Relaxed structures from a DFT study of these cases:
- a Si vacancy with added H near the interface of Si3N4 on Si(001)
- a Si vacancy near the interface of Si3N4 on Si(001)

They can include metastable forms and reference structures, such as a clean host or a free molecule. Learned potentials proposed many of the starting structures, and made any amorphous part.

A periodic cell (H19N72Si162, charge -2, net moment 1 μB), relaxed in r2SCAN:
253
Lattice="11.5491 0 0 0 11.5491 0 0.5542 0.4135 28.1478" pbc="T T T"
N 6.863 3.535 0.024
Si 6.567 8.952 0.042
N 11.403 5.032 0.08
N 6.564 10.64 0.123
H 0.121 5.989 0.276
N 4.04 3.938 0.456
N 4.162 0.227 0.57
Si 9.717 0.461 0.794
Si 9.927 4.565 0.978
Si 9.722 8.469 0.968
Si 2.482 3.468 1.139
Si 5.641 3.805 1.21
Si 2.553 11.527 1.238
Si 2.819 7.739 1.323
Si 5.652 11.421 1.411
Si 5.213 7.843 1.545
Si 9.969 2.378 2.215
Si 2.131 5.677 2.336
Si 9.773 6.398 2.372
Si 5.885 5.816 2.503
Si 9.634 10.211 2.476
Si 5.993 1.929 2.576
Si 2.169 9.65 2.577
Si 2.27 1.818 2.702
Si 5.718 9.689 2.928
Si 8.036 2.182 3.724
Si 0.192 6.072 3.693
Si 0.205 2.169 3.785
Si 7.871 6.065 3.765
Si 0.104 9.902 3.763
Si 3.968 5.787 3.886
Si 7.827 9.866 3.95
Si 4.147 1.948 4.056
Si 3.844 9.75 4.223
Si 0.187 4.131 5.109
Si 7.932 4.101 5.118
Si 0.174 7.942 5.131
Si 0.17 0.246 5.188
Si 7.894 0.29 5.221
Si 7.849 7.901 5.234
Si 4.047 3.947 5.304
Si 3.949 7.716 5.321
Si 4.006 0.141 5.495
Si 9.832 4.094 6.517
Si 9.813 7.876 6.53
Si 9.813 0.212 6.589
Si 2.064 4.055 6.57
Si 6.022 4.057 6.565
Si 2.02 7.865 6.615
Si 5.93 7.857 6.603
Si 2.013 0.226 6.689
Si 6.015 0.209 6.684
Si 9.823 2.185 7.909
Si 9.822 5.989 7.94
Si 9.818 9.788 7.91
Si 2.039 2.177 7.991
Si 5.978 2.171 7.981
Si 2.05 5.957 7.971
Si 5.964 5.955 7.972
Si 2.063 9.789 7.972
Si 5.97 9.779 7.974
Si 4.011 2.183 9.3
Si 7.921 2.185 9.305
Si 4.002 5.979 9.304
Si 7.894 5.989 9.315
Si 4.013 9.81 9.307
Si 7.913 9.758 9.3
Si 11.7 9.778 9.333
Si 11.685 2.187 9.356
Si 11.712 5.963 9.36
Si 3.992 0.217 10.604
Si 7.931 0.194 10.553
Si 11.725 0.199 10.612
Si 3.978 4.089 10.699
Si 7.897 4.103 10.71
Si 4.01 7.886 10.703
Si 7.878 7.872 10.737
Si 11.733 7.872 10.748
Si 11.744 4.089 10.767
Si 5.992 0.232 11.84
Si 2.073 0.327 11.977
Si 5.925 4.144 12.018
Si 9.809 11.699 11.958
Si 9.808 4.075 12.1
Si 9.801 7.798 12.111
Si 2.119 7.907 12.136
Si 5.92 7.903 12.099
Si 2.116 4.047 12.158
Si 5.978 2.131 13.19
Si 9.819 2.065 13.298
Si 9.8 9.78 13.344
Si 2.106 9.966 13.336
Si 5.944 9.959 13.296
Si 2.312 2.113 13.489
Si 5.865 5.987 13.524
Si 9.811 5.919 13.604
Si 2.166 5.987 13.562
H 4.71 2.063 13.985
Si 7.854 2.01 14.53
Si 11.79 2.028 14.54
Si 4.042 10.386 14.638
Si 7.86 9.761 14.661
Si 11.721 9.801 14.698
Si 7.789 5.841 14.899
Si 11.798 5.913 14.978
Si 4.032 6.056 15.061
Si 4.119 8.42 15.882
Si 7.823 11.713 15.944
Si 11.65 11.742 15.999
Si 7.827 3.728 16.083
Si 11.758 3.759 16.097
Si 7.759 7.869 16.116
Si 11.848 7.979 16.218
Si 4.006 0.658 16.311
Si 3.986 3.107 16.618
H 9.608 9.783 17.15
Si 9.688 0.681 17.275
Si 9.798 3.159 17.254
Si 9.737 8.289 17.278
Si 5.886 8.524 17.432
Si 2.371 8.678 17.374
Si 1.967 11.761 17.439
Si 6.017 11.661 17.461
Si 6.171 3.086 17.685
Si 1.813 3.173 17.774
N 6.086 10.081 18.225
N 2.09 10.213 18.281
N 1.489 1.546 18.546
N 6.432 1.453 18.541
N 2.773 7.417 18.526
H 6.319 6.553 18.622
N 5.651 7.319 18.675
N 9.806 3.974 18.877
N 6.662 4.277 18.949
H 11.588 7.149 18.886
H 6.852 10.032 18.907
N 1.351 4.448 18.955
N 4.029 5.068 19.435
Si 4.182 6.798 19.365
Si 9.894 11.144 19.405
Si 1.362 7.307 19.515
N 11.106 9.879 19.461
Si 9.806 8.692 19.59
Si 8.235 4.039 19.681
Si 11.334 4.207 19.756
Si 1.223 10.118 19.798
Si 0.698 1.307 20.102
N 8.711 10.041 20.1
Si 5.377 4.257 20.169
Si 2.484 4.859 20.243
N 10.592 0.804 20.349
Si 6.468 1.645 20.259
H 9.975 1.591 20.522
N 1.616 8.697 20.551
N 7.842 2.612 20.671
N 5.125 2.66 20.702
N 0.459 2.879 20.68
N 1.76 6.303 20.794
H 4.004 10.211 20.884
N 1.553 11.49 20.851
N 9.305 7.749 20.989
N 8.397 5.046 21.092
H 6.122 8.633 21.062
N 4.168 7.154 21.163
N 10.962 5.058 21.267
N 6.015 0.535 21.548
Si 2.585 7.694 21.511
H 6.519 5.761 21.571
Si 8.348 9.197 21.586
N 5.789 5.063 21.656
Si 9.606 6.139 21.673
N 3.093 4.35 21.808
N 6.621 9.186 21.759
N 3.992 10.378 21.892
Si 8.294 3.603 22.019
Si 11.247 3.489 22.056
Si 4.888 1.77 22.156
Si 4.296 5.681 22.186
Si 2.648 11.45 22.228
Si 5.705 10.547 22.303
N 3.173 1.55 22.371
N 9.782 2.807 22.426
H 11.6 8.72 22.429
Si 2.507 3.088 22.83
H 11.03 11.564 22.797
N 11.316 7.969 23.047
N 2.424 8.061 23.104
N 0.824 3.032 23.226
N 8.97 9.536 23.224
N 9.299 6.41 23.418
N 7.976 3.809 23.737
N 5.442 2.019 23.82
Si 9.824 8.081 23.818
N 2.109 10.823 23.818
N 10.9 11.519 23.81
N 8.226 0.939 23.864
Si 9.097 2.418 23.926
N 4.23 5.932 23.9
Si 1.113 7.419 23.92
N 6.057 10.804 24.015
N 1.364 5.776 24.08
H 4.447 7.911 24.239
Si 9.236 11.075 24.17
Si 2.676 9.229 24.308
Si 6.589 0.868 24.44
N 3.088 3.516 24.37
H 0.601 5.259 24.506
Si 8.399 5.329 24.482
Si 2.834 5.191 24.728
N 4.307 8.806 24.7
Si 11.98 2.731 24.842
Si 0.809 11.528 24.77
N 7.049 6.301 24.889
Si 5.502 5.633 25.007
N 10.273 2.497 25.096
Si 4.472 2.788 25.063
N 1.412 8.416 25.322
Si 5.559 9.757 25.295
N 1.296 1.477 25.534
N 10.104 8.39 25.549
N 5.244 4.133 25.786
N 11.949 4.077 25.9
N 8.818 10.831 25.852
N 9.126 4.892 26.017
N 11.9 10.703 26.144
N 6.581 1 26.187
N 3.93 1.725 26.312
Si 10.311 3.723 26.258
N 6.987 8.835 26.285
Si 11.672 9.025 26.256
Si 8.827 9.219 26.35
Si 6.769 7.072 26.443
N 2.818 5.333 26.472
N 4.752 10.569 26.529
N 5.193 6.515 26.562
Si 2.311 1.714 26.936
Si 5.042 0.628 26.999
H 4.033 10.036 26.999
Si 8.009 11.935 27.026
Si 1.421 4.575 27.15
Si 4.444 5.059 27.06
H 10.27 3.268 27.645
Si 8.589 5.088 27.683
N 7.79 6.583 27.691
Si 12.004 11.072 27.821
N 9.041 1.33 27.891
N 2.062 3.182 27.931
H 2.994 8.342 28.04
N 11.61 9.241 28.025
N 2.044 11.882 27.993
H 7.756 2.98 28.118
H 8.38 7.315 28.077
N 8.848 8.999 28.06

A periodic cell (H19N72Si162, charge -2, net moment 1 μB), relaxed in r2SCAN:
253
Lattice="11.5491 0 0 0 11.5491 0 0.5542 0.4135 28.1478" pbc="T T T"
N 6.859 3.528 0.026
Si 6.564 8.944 0.041
N 11.396 5.025 0.084
N 6.555 10.633 0.119
H 0.121 5.977 0.296
N 4.036 3.931 0.461
N 4.154 0.216 0.568
Si 9.712 0.451 0.804
Si 9.919 4.551 0.977
Si 9.719 8.463 0.968
Si 2.477 3.459 1.147
Si 5.639 3.794 1.215
Si 2.545 11.516 1.238
Si 2.811 7.722 1.335
Si 5.643 11.409 1.412
Si 5.209 7.827 1.545
Si 9.961 2.361 2.226
Si 2.122 5.66 2.355
Si 9.764 6.381 2.376
Si 5.879 5.801 2.513
Si 9.628 10.195 2.487
Si 5.986 1.911 2.582
Si 2.158 9.635 2.584
Si 2.261 1.802 2.707
Si 5.711 9.672 2.931
Si 8.027 2.153 3.736
Si 0.175 6.043 3.712
Si 0.193 2.137 3.8
Si 7.867 6.038 3.776
Si 0.091 9.871 3.783
Si 3.963 5.762 3.899
Si 7.819 9.839 3.958
Si 4.138 1.921 4.064
Si 3.837 9.724 4.23
Si 0.171 4.096 5.128
Si 7.92 4.069 5.131
Si 0.153 0.212 5.213
Si 7.883 0.258 5.24
Si 0.151 7.908 5.161
Si 7.84 7.873 5.246
Si 4.038 3.917 5.316
Si 3.94 7.689 5.335
Si 3.996 0.111 5.506
Si 9.814 4.048 6.539
Si 9.794 0.169 6.624
Si 2.053 4.016 6.582
Si 6.011 4.017 6.58
Si 2.008 7.826 6.631
Si 5.925 7.82 6.617
Si 9.784 7.838 6.57
Si 2.002 0.188 6.706
Si 6.002 0.173 6.703
Si 9.793 2.143 7.945
Si 2.027 2.138 8.009
Si 5.963 2.133 8.004
Si 2.041 5.913 7.986
Si 5.958 5.915 7.986
Si 9.786 5.933 7.97
Si 2.051 9.747 7.991
Si 5.962 9.738 7.992
Si 9.785 9.747 7.965
Si 3.995 2.136 9.324
Si 3.999 5.926 9.315
Si 4.006 9.755 9.319
Si 7.889 2.137 9.354
Si 11.67 2.143 9.373
Si 7.861 5.903 9.369
Si 11.691 5.915 9.362
Si 7.87 9.725 9.367
Si 11.693 9.729 9.363
Si 3.997 0.156 10.612
Si 7.868 0.17 10.638
Si 11.701 0.156 10.633
Si 3.975 4.046 10.723
Si 4.007 7.825 10.714
Si 7.813 4.02 10.804
Si 11.703 4.052 10.775
Si 7.858 7.798 10.766
Si 11.724 7.806 10.767
Si 5.925 0.229 11.954
Si 2.075 0.253 11.962
Si 9.79 11.68 11.988
Si 2.091 4.003 12.138
Si 9.777 4.032 12.12
Si 2.12 7.829 12.15
Si 5.904 7.788 12.128
Si 9.791 7.771 12.13
Si 5.833 3.938 12.168
Si 9.81 2.041 13.338
Si 5.967 9.849 13.273
Si 2.103 9.887 13.322
Si 2.415 2.066 13.42
Si 9.804 9.756 13.365
Si 5.575 1.973 13.503
Si 2.148 5.907 13.606
Si 5.847 5.861 13.585
Si 9.794 5.895 13.608
Si 0.313 2.023 14.512
Si 7.745 1.974 14.469
Si 4.066 10.155 14.591
Si 7.861 9.737 14.676
Si 11.737 9.798 14.707
Si 7.793 5.814 14.929
Si 11.77 5.917 14.991
Si 4.014 5.991 15.164
H 3.833 3.101 15.412
Si 4.14 8.311 15.948
Si 7.853 11.718 15.928
Si 4.132 0.499 16.028
Si 7.844 3.682 16.046
Si 11.714 11.761 15.992
Si 11.74 3.762 16.065
Si 7.773 7.852 16.139
Si 11.861 7.99 16.235
Si 3.973 3.886 16.678
H 9.608 9.785 17.137
Si 9.725 0.673 17.236
Si 9.803 3.139 17.241
Si 9.752 8.295 17.287
Si 2.091 0.286 17.356
Si 2.389 8.716 17.384
Si 6.016 11.678 17.385
Si 5.921 8.544 17.465
Si 6.152 3.196 17.627
Si 1.82 3.335 17.729
N 6.105 10.121 18.222
N 2.154 10.284 18.249
N 6.286 1.539 18.464
N 1.656 1.662 18.479
N 2.789 7.46 18.549
H 6.356 6.606 18.712
N 5.675 7.363 18.731
N 9.814 3.993 18.852
N 6.656 4.332 18.933
N 1.334 4.553 18.944
H 11.592 7.207 18.909
H 6.882 10.087 18.894
N 4.025 5.116 19.449
Si 4.194 6.848 19.397
N 11.16 9.895 19.426
Si 9.956 11.163 19.357
Si 1.371 7.36 19.53
Si 8.235 4.065 19.644
Si 9.852 8.716 19.592
Si 11.334 4.254 19.74
Si 1.275 10.172 19.763
Si 0.802 1.379 20.02
N 8.781 10.083 20.108
N 10.69 0.869 20.212
Si 6.427 1.689 20.199
Si 5.386 4.31 20.174
H 10.066 1.658 20.344
Si 2.47 4.916 20.258
N 1.654 8.761 20.548
N 7.836 2.622 20.607
N 0.511 2.931 20.645
N 5.12 2.716 20.702
N 1.754 6.36 20.817
N 1.609 11.551 20.8
H 4.013 10.246 20.87
N 9.322 7.769 20.981
H 6.165 8.707 20.988
N 8.403 5.052 21.068
N 4.174 7.188 21.186
N 10.961 5.071 21.262
N 6.008 0.573 21.507
Si 2.596 7.745 21.52
H 6.519 5.809 21.591
Si 8.376 9.228 21.574
N 5.793 5.107 21.664
Si 9.603 6.152 21.663
N 6.646 9.232 21.719
N 3.089 4.39 21.812
N 4.003 10.402 21.88
Si 11.258 3.489 22.026
Si 8.31 3.593 21.973
Si 4.901 1.804 22.147
Si 4.294 5.714 22.199
Si 2.664 11.483 22.212
Si 5.719 10.58 22.276
N 3.187 1.582 22.364
N 9.794 2.781 22.374
H 11.603 8.74 22.441
Si 2.513 3.114 22.823
H 11.033 11.572 22.793
N 11.32 7.98 23.05
N 2.424 8.085 23.112
N 0.828 3.044 23.207
N 8.975 9.544 23.223
N 9.293 6.42 23.407
N 7.998 3.811 23.694
N 5.45 2.035 23.816
Si 9.824 8.088 23.815
N 2.11 10.846 23.801
N 10.901 11.526 23.804
N 8.231 0.946 23.855
Si 9.112 2.418 23.888
N 4.225 5.948 23.912
Si 1.117 7.437 23.925
N 6.064 10.822 23.995
N 1.364 5.794 24.09
H 4.445 7.926 24.229
Si 9.237 11.081 24.169
Si 2.679 9.255 24.309
Si 6.595 0.882 24.437
N 3.086 3.529 24.369
H 0.598 5.28 24.512
Si 8.396 5.327 24.463
Si 2.832 5.204 24.737
N 4.311 8.821 24.69
Si 11.99 2.745 24.828
Si 0.808 11.541 24.765
N 7.046 6.297 24.882
Si 5.498 5.637 25.012
N 10.283 2.511 25.061
Si 4.47 2.794 25.062
N 1.417 8.438 25.324
Si 5.567 9.77 25.276
N 1.297 1.488 25.528
N 10.104 8.395 25.546
N 5.242 4.136 25.789
N 8.816 10.834 25.849
N 11.949 4.084 25.896
N 9.115 4.881 26.003
N 11.893 10.716 26.14
N 6.582 1.004 26.184
Si 10.308 3.72 26.24
N 3.929 1.729 26.31
N 6.989 8.835 26.275
Si 11.67 9.037 26.254
Si 8.826 9.221 26.348
Si 6.773 7.072 26.438
N 2.817 5.335 26.482
N 4.755 10.577 26.513
N 5.198 6.515 26.567
Si 2.309 1.715 26.935
Si 5.04 0.63 26.996
H 4.047 10.031 26.986
Si 8.005 11.932 27.028
Si 4.444 5.059 27.068
Si 1.418 4.574 27.154
H 10.259 3.248 27.621
Si 8.586 5.077 27.674
N 7.796 6.579 27.682
Si 11.998 11.076 27.821
N 9.037 1.321 27.898
N 2.058 3.179 27.933
N 11.604 9.247 28.022
N 2.039 11.881 27.989
H 7.754 2.974 28.122
H 8.388 7.307 28.071
H 2.982 8.317 28.051
N 8.846 8.997 28.058

A periodic cell (H19N72Si162, charge -1), relaxed in r2SCAN:
253
Lattice="11.5491 0 0 0 11.5491 0 0.5542 0.4135 28.1478" pbc="T T T"
N 6.863 3.535 0.025
Si 6.566 8.953 0.043
N 11.402 5.033 0.084
N 6.563 10.641 0.123
H 0.119 5.991 0.277
N 4.041 3.937 0.459
N 4.162 0.228 0.572
Si 9.718 0.462 0.794
Si 9.926 4.565 0.979
Si 9.722 8.469 0.969
Si 2.483 3.466 1.142
Si 5.643 3.804 1.211
Si 2.554 11.525 1.238
Si 2.821 7.736 1.322
Si 5.652 11.421 1.412
Si 5.215 7.842 1.545
Si 9.97 2.376 2.215
Si 2.132 5.673 2.336
Si 9.774 6.398 2.374
Si 5.888 5.815 2.505
Si 9.635 10.211 2.477
Si 5.996 1.927 2.577
Si 2.171 9.646 2.575
Si 2.272 1.815 2.703
Si 5.72 9.686 2.929
Si 8.039 2.177 3.724
Si 0.194 6.068 3.692
Si 0.206 2.164 3.785
Si 7.875 6.062 3.768
Si 0.106 9.898 3.761
Si 3.97 5.783 3.884
Si 7.829 9.861 3.95
Si 4.149 1.944 4.056
Si 3.845 9.746 4.221
Si 0.19 4.127 5.107
Si 7.935 4.096 5.117
Si 0.179 7.937 5.129
Si 0.173 0.24 5.186
Si 7.899 0.284 5.221
Si 7.856 7.899 5.237
Si 4.051 3.942 5.302
Si 3.953 7.711 5.318
Si 4.009 0.135 5.493
Si 9.837 4.087 6.515
Si 9.822 7.872 6.532
Si 9.819 0.2 6.588
Si 2.067 4.05 6.565
Si 6.025 4.05 6.561
Si 2.024 7.861 6.612
Si 5.933 7.852 6.6
Si 2.017 0.22 6.686
Si 6.019 0.202 6.681
Si 9.827 2.174 7.902
Si 9.826 5.981 7.938
Si 9.831 9.78 7.919
Si 2.043 2.171 7.985
Si 5.983 2.164 7.976
Si 5.968 5.949 7.966
Si 2.054 5.951 7.965
Si 2.07 9.783 7.97
Si 5.975 9.773 7.972
Si 4.014 2.174 9.292
Si 7.926 2.171 9.297
Si 11.69 2.177 9.347
Si 4.006 5.973 9.295
Si 7.897 5.978 9.309
Si 7.917 9.742 9.296
Si 4.017 9.803 9.304
Si 11.72 9.777 9.348
Si 11.718 5.958 9.355
Si 7.946 0.178 10.542
Si 4.006 0.211 10.6
Si 11.745 0.205 10.627
Si 3.981 4.083 10.686
Si 7.904 4.09 10.697
Si 4.015 7.876 10.696
Si 7.883 7.856 10.736
Si 11.734 4.079 10.751
Si 11.738 7.86 10.753
Si 6.009 0.206 11.825
Si 2.105 0.323 11.995
Si 5.93 4.114 11.998
Si 9.818 11.692 11.955
Si 2.109 4.043 12.132
Si 9.807 4.072 12.094
Si 9.804 7.796 12.112
Si 2.132 7.902 12.136
Si 5.92 7.888 12.095
Si 5.99 2.102 13.168
Si 9.811 2.062 13.286
Si 9.803 9.777 13.345
Si 5.958 9.939 13.291
Si 2.103 9.953 13.34
Si 2.284 2.142 13.5
Si 5.899 5.948 13.506
Si 9.812 5.918 13.597
Si 2.135 5.963 13.553
H 4.721 2.008 13.957
Si 7.853 2.006 14.529
Si 11.768 2.033 14.551
Si 4.048 10.328 14.622
Si 7.865 9.756 14.666
Si 11.718 9.801 14.702
Si 7.803 5.843 14.905
Si 11.783 5.919 14.986
Si 4.037 5.992 14.994
Si 4.121 8.367 15.914
Si 7.828 11.713 15.944
Si 11.64 11.745 16.001
Si 7.836 3.732 16.074
Si 11.733 3.768 16.096
Si 7.763 7.869 16.124
Si 11.841 7.985 16.224
Si 4.003 0.659 16.283
Si 3.959 3.139 16.648
H 9.607 9.787 17.143
Si 9.685 0.681 17.285
Si 9.789 3.159 17.268
Si 9.737 8.295 17.289
Si 5.896 8.52 17.445
Si 2.359 8.677 17.381
Si 6.015 11.677 17.446
Si 1.959 11.777 17.435
Si 6.189 3.117 17.68
Si 1.77 3.193 17.776
N 6.07 10.095 18.21
N 2.093 10.226 18.268
N 6.397 1.482 18.524
N 1.493 1.565 18.542
N 2.769 7.416 18.526
H 6.339 6.579 18.681
N 5.649 7.327 18.692
N 9.799 3.984 18.878
N 6.656 4.293 18.948
H 11.585 7.155 18.885
H 6.823 10.052 18.91
N 1.34 4.464 18.953
N 4.021 5.069 19.428
Si 4.177 6.802 19.376
Si 9.897 11.148 19.415
Si 1.358 7.312 19.52
N 11.111 9.885 19.456
Si 9.807 8.7 19.6
Si 8.23 4.05 19.686
Si 11.325 4.219 19.765
Si 1.228 10.128 19.797
Si 0.703 1.319 20.108
N 8.714 10.05 20.105
Si 5.37 4.266 20.175
Si 2.478 4.865 20.25
N 10.598 0.815 20.344
Si 6.455 1.657 20.257
H 9.98 1.596 20.539
N 1.624 8.706 20.543
N 7.835 2.619 20.662
N 5.114 2.668 20.699
N 0.461 2.892 20.68
N 1.754 6.309 20.798
N 1.559 11.5 20.843
H 4.006 10.229 20.879
N 9.3 7.753 20.988
N 8.393 5.051 21.095
H 6.119 8.637 21.062
N 4.162 7.154 21.165
N 10.956 5.064 21.271
N 6.008 0.541 21.537
Si 2.582 7.702 21.515
H 6.517 5.766 21.577
Si 8.346 9.201 21.594
N 5.784 5.072 21.656
Si 9.602 6.146 21.68
N 3.091 4.354 21.808
N 6.619 9.193 21.755
N 3.991 10.383 21.889
Si 8.292 3.604 22.02
Si 11.245 3.494 22.061
Si 4.884 1.775 22.159
Si 4.291 5.686 22.196
Si 2.649 11.454 22.233
Si 5.703 10.552 22.304
N 3.169 1.556 22.369
N 9.78 2.803 22.418
H 11.599 8.745 22.46
Si 2.505 3.092 22.835
H 11.028 11.567 22.799
N 11.313 7.968 23.046
N 2.419 8.066 23.105
N 0.822 3.035 23.226
N 8.97 9.537 23.226
N 9.296 6.413 23.421
N 7.977 3.811 23.735
N 5.441 2.023 23.818
Si 9.823 8.083 23.825
N 2.106 10.826 23.817
N 10.899 11.521 23.811
N 8.224 0.941 23.862
Si 9.097 2.418 23.925
N 4.227 5.936 23.905
Si 1.11 7.421 23.923
N 6.056 10.809 24.013
N 1.362 5.778 24.082
H 4.447 7.915 24.239
Si 9.234 11.078 24.174
Si 2.674 9.233 24.312
Si 6.589 0.872 24.442
N 3.087 3.52 24.372
H 0.601 5.264 24.516
Si 8.396 5.33 24.486
Si 2.832 5.195 24.735
N 4.306 8.811 24.697
Si 11.98 2.734 24.846
Si 0.807 11.532 24.773
N 7.047 6.304 24.889
Si 5.5 5.636 25.012
N 10.273 2.502 25.093
Si 4.472 2.791 25.066
N 1.41 8.419 25.323
Si 5.559 9.76 25.295
N 1.297 1.479 25.535
N 10.103 8.393 25.551
N 5.243 4.136 25.788
N 11.949 4.08 25.902
N 8.817 10.834 25.853
N 9.124 4.893 26.018
N 11.898 10.705 26.146
N 6.581 1.003 26.187
N 3.93 1.727 26.314
Si 10.31 3.725 26.259
N 6.986 8.838 26.285
Si 11.671 9.027 26.26
Si 6.768 7.075 26.446
Si 8.826 9.222 26.352
N 2.817 5.335 26.477
N 4.75 10.573 26.528
N 5.193 6.518 26.565
Si 2.311 1.715 26.939
Si 5.041 0.63 27
H 4.036 10.037 27.002
Si 8.008 11.937 27.028
Si 4.444 5.061 27.064
Si 1.42 4.575 27.155
H 10.269 3.268 27.645
Si 8.588 5.089 27.685
N 7.79 6.585 27.692
Si 12.005 11.072 27.823
N 9.041 1.332 27.894
N 2.061 3.182 27.934
H 2.996 8.336 28.038
N 11.611 9.242 28.028
N 2.044 11.882 27.995
H 7.757 2.981 28.119
H 8.381 7.316 28.077
N 8.848 9.001 28.062
